ZnCd2Te3 [Cc] | r²SCAN+rVV10 | net spin moment: 0.00 μB/atom
ilmenite-type zinc metasilicate [R-3] | r2SCAN meta-GGA | clamped-ion permittivity ε∞ computed with the r2SCAN functional: 3.54
LaMoO4 [C2/c] | r²SCANh | mean atomic volume: 13.7 Å3/atom
Cd4Te3Se [Pmm2] | AMSET without the carriers' screening of phonons (r²SCAN's bands fitted to HSE06's, with spin-orbit coupling) | p-type carrier mobility at 600 K computed with AMSET: 17 cm²/Vs | AMSET power factor S²σ at optimal hole doping at 600 K: 8.5 μW/(cm K²) | S (AMSET, p = 10¹⁹ cm⁻³, T = 600 K): 369 μV/K | maximum p-type thermoelectric figure of merit at 600 K (assumed κL): 0.37 | AMSET hole mobility along the second-best axis at 600 K: 16 cm²/Vs | polar optical phonon scattering rate of holes in the pure crystal at 600 K: 154.4 per ps
Nb2CuTe4 [Pm] | r²SCAN+rVV10, from the optical spectrum | free-carrier plasma energy: 2.19 eV
Si2Se [Ama2] | r2SCAN meta-GGA | net spin moment: 0.00 μB/atom
Zn4Pt2Y (210) surface [P4_2/mnm] | r2SCAN meta-GGA | E_surf: 1.30 J/m^2
NiZnF6 [R-3] | r2SCAN meta-GGA | modulus of rigidity: 37 GPa | E: 87 GPa